amorphous InGaZnO4 (a-InGaZnO4), In atom (bonded to 6 O; 3.79 Å from the defect) at interstitial H (charge -1; as a hydroxyl; nearest metals Zn at 2.4 Å, Ga at 2.4 Å, Zn at 2.7 Å, In at 3.1 Å and In at 3.3 Å) / r2SCAN (remark: such values missed their lab check, which had only other elements; a learned potential made the glass; metals trap two of the electrons, and in HSE06 such forms are almost never as stable as charge +1; includes a lasting rearrangement of the glass; the sign means little, as η is near 1) / quadrupole coupling C_Q of ¹¹⁵In -144 MHz / field-gradient asymmetry η 0.98